First-principles data

Formula  Symmetry  System  Method  Remark  Result
tetragonal Ta3W5(110)  P4/mmm, #123  4.5 Å slab  PET-MAD-S 1.6 (machine-learned potential)  -  surface energy γ 3.21 J m⁻²
tetragonal Pd7In(100)  I4/mmm, #139  7.8 Å slab  SG4  doubtful: it includes the strain energy of another functional's geometry  surface energy γ 1.80 J m⁻²
NaFeGe2O6 pyroxene(001)  -  7.9 Å slab  r2SCAN meta-GGA  not the ground state  mean NN distance 1.797 Å; film thickness t from the outermost nuclear positions 7.836 Å; shortest nearest-neighbor distance 1.668 Å
D022 TaAl3  -  Bi atom occupying an Al lattice site (site 1 of 2), 1 in every 27 substituted  r2SCAN+rVV10  -  substitution energy E_sub 3.67 eV
tetragonal TlCdF2Cl  P4mm, #99  -  rSCAN  doubtful: it includes the strain energy of another functional's geometry  formation energy per atom -1.92 eV per atom
orthorhombic HfCrSi(100)  Pnma, #62  13.3 Å slab  vdW-DF2  -  density of states within about 0.2 eV of the Fermi energy 0.703 states/eV per atom; spin polarization near the Fermi level 1.73 %; maximum site-projected spin moment 2.981 μ_B
rhombohedral MgAl2Se4  R-3m, #166  2D slab, 1L nanosheet  rVV10  -  electron affinity 3.99 eV
LuScS2Br2  -  2D slab  N12-SX  doubtful  VBM depth below vacuum 7.30 eV
monoclinic Ga2AlP2Sb  Cm, #8  -  r2SCAN meta-GGA  doubtful  directional harmonic mean hole mass ⟨1/mh*⟩⁻¹ 0.214 m0
FeAs2O  Pmc21  neutral O interstitial, 32-atom cell, from the pure elements  SOGGA  doubtful: it includes the strain energy of another functional's geometry  defect formation energy -1.84 eV
Sr2GeO4  Fddd  (010) surface, 5.2 Å film  DFT (PBEsol)  -  electron affinity 2.63 eV
tetragonal HgTlCl(100)  P4/nmm, #129  10.9 Å slab  r2SCAN meta-GGA  -  electron affinity 3.72 eV
monoclinic Cs2K2OsO4(010)  C2/m, #12  9.6 Å slab  DFT (PBEsol)  -  magnetic moment 0.22 μ_B/atom
orthorhombic Ca3Zn(010)  Pnma, #62  9.9 Å slab  r2SCAN meta-GGA  -  electron work function 2.64 eV
trigonal Sc6Sn2O(0001)  P-3m1, #164  10.2 Å slab  r2SCAN meta-GGA  -  surface energy γ 1.29 J m⁻²
hexagonal BaCeN2(11-20)  P6_3/mmc, #194  5.5 Å slab  HSE06 hybrid DFT  -  computed band gap 0.91 eV
monoclinic Rh5PtAl6  C2/m, #12  Ge atom occupying an Al lattice site (next to 6 Al, 2 Pt and 6 Rh), 1 in every 18 substituted  BEEF-vdW  -  substitution energy E_sub 1.82 eV
IrNi5Zn6  Cmmm  (010) surface, 12.2 Å film  r2SCAN meta-GGA  -  density of states within about 0.2 eV of the Fermi energy 0.434 states/eV per atom
CdSnZn2Te4  I-4  Ga substituting for Cd, 1 in 4  DFT (PBEsol)  doubtful  substitution energy E_sub 0.76 eV
PtPd3Te5Se3  P1  -  DFT-LDA  -  density of states within about 0.4 eV of the Fermi energy 0.447 states/eV per atom
Lu3ScC3  Cc  -  HSE06 hybrid DFT  -  crystallographic density Dx 9.396 g/cc; mean NN distance 2.298 Å; lattice constant a 7.533 Å; unit cell dimension b 10.72 Å; lattice constant c 6.502 Å; interaxial angle β in the conventional cell 125.4 °
T-YNbO4(101)  -  9.3 Å slab  HSE12s  doubtful: it includes the strain energy of another functional's geometry  surface energy γ 1.17 J m⁻²
tetragonal SrMoNiP2  I-4m2, #119  neutral Ni self-interstitial, 25 atoms/cell  MS-B86bl  -  density of states within about 0.4 eV of the Fermi energy 0.501 states/eV per atom
tetragonal VO(100)  P4/nmm, #129  4.2 Å slab  DFT-LDA  -  electron work function 3.88 eV
orthorhombic BeCdSe2  Pmn2_1, #31  -  r2SCAN meta-GGA  -  lattice constant a 3.919 Å; unit cell dimension b 8.097 Å; lattice constant c 5.617 Å
triclinic ordered PbCdS1.5Te0.5  P1, #1  neutral S vacancy (site 2 of 3), 32 atoms/cell  MN12-SX  doubtful  computed widest DOS gap near the Fermi level EF 0.655 eV
tetragonal ordered CaMg0.5Zn0.5Bi2  I-4m2, #119  neutral O interstitial, 32 atoms/cell  HSE06 hybrid DFT  -  density of states within about 0.4 eV of the Fermi energy 0.134 states/eV per atom
Mg5La6Ag  Cmmm  neutral La vacancy (14-fold site), 36-atom cell, from the pure elements  HSE06 hybrid DFT  doubtful: it includes the strain energy of another functional's geometry  defect formation energy 2.14 eV
tetragonal MnCu3Al4(110)  P4/mmm, #123  4.1 Å slab  HISS  -  computed band gap 0.00 eV
rhombohedral LaCuO3  -  Ca atom occupying a La lattice site, 1 in every 8 substituted  r2SCAN meta-GGA  -  density of states within about 0.4 eV of the Fermi energy 0.222 states/eV per atom
MoIr3Al2  P4/mmm  (110) surface, 8.1 Å film  vdW-DF3-opt1  doubtful: it includes the strain energy of another functional's geometry  surface energy γ 2.74 J m⁻²
monoclinic TaMo3Se6Te2  Cm, #8  neutral Se vacancy (site 3 of 6), 24 atoms/cell  r2SCAN+rVV10  -  average outward displacement of the defect's nearest neighbors -0.154 Å; maximum change in position of a host atom 0.208 Å